Calculated properties

With LAK on r²SCAN geometries, we obtain for an H atom (of a hydroxyl; nearest O at 0.986 and 1.68 Å; its O has In at 2.13 Å (which has 5 O), In at 2.16 Å (6 O)) at interstitial H (charge -1; as a hydroxyl; nearest metals In at 2.4 Å, In at 2.5 Å, In at 2.7 Å, In at 2.9 Å and Ga at 3.2 Å) in a-InGaZnO (In:Ga:Zn = 10:1:1) (remark: such values missed their lab check, which had only other elements; a learned potential made the glass; it may ionize in a larger cell; metals trap two of the electrons, and in HSE06 such forms are almost never as stable as charge +1; includes a lasting rearrangement of the glass) a ²H quadrupolar coupling constant (C_Q) of 0.225 MHz and an asymmetry parameter η of the electric field gradient tensor of 0.08.
With rev-vdW-DF2, we obtain for SiH3N(CH3)2 adsorbed on Si-terminated NiSi2(111) precovered with 15.6 Ni per nm² (1.15 nm² cell) a q_ads (Bader) of -0.01 e, a Δφ on adsorption of -0.55 eV and a highest harmonic wavenumber of the adsorbate of 3019 cm⁻¹.
With HSE, we obtain for a Ga dangling bond (backed by three N) with Si in place of the Ga near the interface of SiO2 on the polar faces of Al0.25Ga0.75N (0.5 Å into the Al0.25Ga0.75N from interface 1, the metal face, (0001), of Al0.25Ga0.75N against SiO2) (remark: one site in one model) a spin-only total magnetic moment of the supercell, charge state +1 of 1 μB, a shortest interatomic distance from the Si atom to a bonded neighbour, N, charge state +1 of 1.796 Å, an IAO partial charge on Si (charge state +1) of 1.12 e and a largest atomic Hirshfeld spin population, on Si, charge state +1 of 0.58 μB.
Calculations on diffusion of the pair of substitutional Ru and a vacancy on Al sites along the Σ3 (112)[1-10] symmetric tilt grain boundary in CsCl-type RhAl with r²SCAN (remark: not checked against measurements; the defect's lowest form includes an antisite, and might come apart; a path might leave an antisite behind; not relaxed in its magnetic state; a lower path may exist) yield an excess migration barrier over bulk for the easiest direction of -0.37 eV and a migration barrier in the easiest direction minus the bulk's, plus the segregation energy of -1.35 eV.
With r²SCAN, we obtain for an O atom (bonded to 2 In and 1 Zn; 1.66 Å from the defect) at interstitial H (charge +1; as a hydroxyl; nearest metals Zn at 2.3 Å, Zn at 2.4 Å, Zn at 2.8 Å, Zn at 2.9 Å and In at 2.9 Å) in a-InGaZnO (In:Ga:Zn = 1:3:6) (remark: such values missed their lab check; a learned potential made the glass) a NQCC C_Q for ¹⁷O of 2.94 MHz and an asymmetry parameter η of the electric field gradient tensor of 0.12.
Calculations on a Be_Y center in YAl3N4 (space group Cm) (an ordered alloy, with the pure elements as reservoirs) with HSE (remark: a hybrid suits this metal reservoir poorly; not checked against measurements) yield a midgap formation energy of 0.95 eV, an equilibrium charge state for a mid-gap Fermi level of -1 e, a charge-state +1 formation energy (E_F at the VB maximum) of -0.26 eV and a charge-state -1 formation energy (E_F at the VB maximum) of 2.82 eV.
Calculations on w-AlN with 25% of the cation sites occupied by Mg and 25% by Zr (dopants in fully substituted c-axis columns) (stress-free, Al24Mg12Zr12N48 cell, uniform polarization reversal through the layered hexagonal structure) with r²SCAN+rVV10 (remark: this method missed its lab check; real films switch at far lower fields) yield an intrinsic switching field from the maximum slope of the energy path, forward of 10.9 MV/cm and an intrinsic switching field from the maximum slope of the energy path, backward of 11.0 MV/cm.
Calculations on RuSi (space group Pm-3m) (under a constant hydrostatic pressure of 4 GPa, in tension along [100], other stresses relaxed, stress and strain counted from the hydrostatic state) with r²SCAN (remark: past the first instability in r2SCAN) yield a minimum eigenvalue of the acoustic tensor at 8.8% tensile strain of 41.1 GPa and a minimum eigenvalue of the acoustic tensor at 10% tensile strain of 24.1 GPa.
Calculations on Si2H6* dissociation to 2 SiH3* on Ru(10-15) pre-covered with 5.9 Si atoms/nm² (1.35 nm² cell) with RPBE//rev-vdW-DF2 yield an E_a of the reverse step, with the products adsorbed apart as the reference of 1.70 eV and an E_a,app (from the gas-phase reactant) of -1.91 eV.
Calculations on an O atom (of a hydroxyl; neighbours Ga at 1.86 Å (which has 4 O), Ga at 1.88 Å (5 O); H at 0.994 Å; 0.99 Å from the defect) at interstitial H (charge +1; as a hydroxyl; nearest metals Ga at 2.5 Å, Ga at 2.6 Å, Ga at 2.8 Å, Ga at 2.9 Å and In at 3.1 Å) in indium gallium oxide (amorphous, 1 In per 2 Ga) with HSE06 on r²SCAN geometries (remark: such values missed their lab check; a learned potential made the glass; includes a lasting rearrangement of the glass) yield a NQCC C_Q for ¹⁷O of 6.75 MHz and an asymmetry parameter η of the electric field gradient tensor of 0.62.
Calculations on the ligand transfer F* + SiHCl(CH3)2 → H* + SiFCl(CH3)2, which hands H to a top Si atom (originally bonded to 3 O and 1 F) on α-cristobalite SiO2(101) with 4.9 F per nm² (1.63 nm² cell) with r²SCAN+rVV10 yield a zero-point energy contribution to the activation energy from the adsorbed state of 0.00 eV, a zero-point correction to the apparent activation barrier, measured from the separated reactants of 0.03 eV, a ZPE correction to E_ads before reaction of 0.02 eV and a ZPE correction to the reaction energy (separated reactants → separated products) of 0.01 eV.
Calculations on the gas-phase reaction Ni(PF3)4 → Ni(PF3)3 + PF3 with a collision-limit estimate on r²SCAN-D4//PBE0-D3(BJ) (remark: not checked against measurements) yield a log10 of the upper-bound first-order rate constant (s⁻¹) in the high-pressure limit at 200 °C of 1.1, a log10 of the upper-bound first-order rate constant (s⁻¹) in the high-pressure limit at 300 °C of 4.5 and a log10 of the upper-bound first-order rate constant (s⁻¹) in the high-pressure limit at 400 °C of 6.8.